Formula  Space group  System  Functional  Remark  Result
CrPdAs  P-62m, no. 189  (10-10) face, 5.6 Å film  PBEsol  -  density of electronic states g(E) within roughly 0.2 eV on either side of the Fermi level 0.612 states/eV per atom; spin polarisation of the electronic states near the Fermi level 46.70 %; maximum site-projected spin moment 3.358 μB
Hf2Zr2TaS10  P-3m1, no. 164  neutral sulfur-site vacancy (V_S) (site 5 of 5), 45-atom cell, from the pure elements  MACE-MPA-0 (machine-learned potential)  doubtful: it includes the strain energy of another functional's geometry  formation enthalpy 3.02 eV
SrCrMn2F8  Cmmm, no. 65  (100) face, 7.0 Å film  HSEsol  not the ground state  calculated band gap 2.38 eV
Ca2CdAsSb  Cmc21, no. 36  (100) face, 8.8 Å film  rSCAN  -  electron affinity χ 3.04 eV
TiPt6Ga  P4/mmm, no. 123  -  PBEsol  -  density of electronic states g(E) within roughly 0.4 eV on either side of the Fermi level 0.475 states/eV per atom
BaSr2Fe2O6  I4/mmm, no. 139  (101) face, 3.8 Å film  r2SCAN  not the ground state  total magnetic moment per atom 0.91 Bohr magnetons per atom
Ru2Al3  I4/mmm, no. 139  -  HSE06  -  density of electronic states g(E) within roughly 0.4 eV on either side of the Fermi level 0.197 states/eV per atom
MnNiSn  F-43m, no. 216  (110) face, 8.2 Å film  r2SCAN  -  surface energy per unit area 1.30 J/m2
MgGa12  Im-3, no. 204  neutral gallium antisite on the magnesium site (Ga_Mg), 52-atom cell, Mg-rich  HSE06  doubtful: it includes the strain energy of another functional's geometry  formation enthalpy 0.56 eV
Ba3Ta2TiO9  P-3m1  Cl substituting for O (next to 2 Ta), 1 in 27  r2SCAN  -  density of electronic states g(E) within roughly 0.4 eV on either side of the Fermi level 0.268 states/eV per atom
Ni2AuInSb  P3m1, no. 156  neutral antimony-site vacancy (V_Sb), 45-atom cell  r2SCAN  -  mean outward displacement of first-shell atoms from the defect site -0.025 angstrom; maximum atomic displacement in the host lattice 0.171 angstrom
Cd5S3Se2  Imm2, no. 44  -  r2SCAN  -  volume 26.7 Å³/atom
TiNiAl2  P4/mmm  (110) surface, 8.0 Å film  LDA  -  density of electronic states g(E) within roughly 0.2 eV on either side of the Fermi level 0.728 states/eV per atom
PbBrI  Pnma  (010) surface, 11.2 Å film  r2SCAN  -  E_vac − E_VBM 6.79 eV
Rb3CoH6  Fm-3m, no. 225  -  PBEsol  -  electron effective mass 0.69 mₑ
ScHfRhZn  F-43m, no. 216  nickel substitutional on rhodium (Ni_Rh), 1 in 8  PBEsol+DMFT  -  largest lasting magnetic moment of any d shell in the paramagnetic regime 0.118 μB; largest instantaneous d-electron local moment 1.224 μB
MgHgSn2P4  I-4, no. 82  arsenic substitutional on phosphorus (As_P), 1 in 16  r²SCAN+rVV10  -  substitution energy 0.01 eV
WMoPt2  Pm, no. 6  rhenium substitutional on molybdenum (Re_Mo) (next to 2 Mo, 8 Pt and 2 W), 1 in 8  HSE06  -  density of electronic states g(E) within roughly 0.4 eV on either side of the Fermi level 0.546 states/eV per atom
In3Al2N3P2  Cm  -  OFR2  doubtful: it includes the strain energy of another functional's geometry  formation energy -0.45 eV per atom
CaGa4O7  C2/c  Sn substituting for Ga (site 1 of 2), 1 in 8  HSE06  -  substitution energy 3.10 eV
Zr2Ti2VC5  R-3m  P substituting for C (next to 3 Ti and 3 Zr), 1 in 20  PBEsol  -  density of electronic states g(E) within roughly 0.4 eV on either side of the Fermi level 0.273 states/eV per atom
HoCd2  P6/mmm, no. 191  -  r²SCAN+SOC  -  density of electronic states g(E) within roughly 0.2 eV on either side of the Fermi level 1.192 states/eV per atom; maximum site-projected spin moment 3.702 μB; largest single-atom μ_orb (magnitude) 1.222 μB
Co3PdNi2  P3m1, no. 156  (11-20) face, 3.8 Å film  r²SCAN+rVV10  -  density of electronic states g(E) within roughly 0.2 eV on either side of the Fermi level 0.809 states/eV per atom; spin polarisation of the electronic states near the Fermi level -68.25 %; maximum site-projected spin moment 2.190 μB
rhombohedral Bi  -  substitutional yttrium (Y_Bi), 1 in 32  r²SCAN+SOC  doubtful: it includes the strain energy of another functional's geometry  substitution energy -0.61 eV
Cs2KNiF6  Fm-3m, no. 225  strontium substitutional on cesium (Sr_Cs), 1 in 8  r2SCAN  -  density of electronic states g(E) within roughly 0.4 eV on either side of the Fermi level 0.124 states/eV per atom; spin polarisation of the electronic states near the Fermi level -35.80 %; net spin magnetic moment per cell 7 μB; maximum site-projected spin moment 2.018 μB
Ga3Al2PSb4  R3m, no. 160  (11-20) face, 6.4 Å film  HSE06  -  calculated band gap 0.63 eV
LaAuSi  P-6m2, no. 187  potassium substitutional on lanthanum (K_La), 1 in 8  SOGGA  -  substitution energy 2.72 eV
SnGeSi  Imma, no. 74  -  OFR2  -  density of electronic states g(E) within roughly 0.2 eV on either side of the Fermi level 0.040 states/eV per atom
AuAsO3  C2/m  (100) surface, 4.8 Å film  SevenNet-l3i5 (machine-learned potential)  -  surface energy per unit area 0.36 J/m2
HfZrPtTe6  P3m1  -  optB88-vdW  -  density of electronic states g(E) within roughly 0.4 eV on either side of the Fermi level 0.266 states/eV per atom
Pb3CdS4  Imm2  (100) surface, 6.1 Å film  HSE06  -  surface energy per unit area 0.54 J/m2
Na2Li2V4Se5S3  Cm, no. 8  -  HSE06  -  formation energy -1.08 eV per atom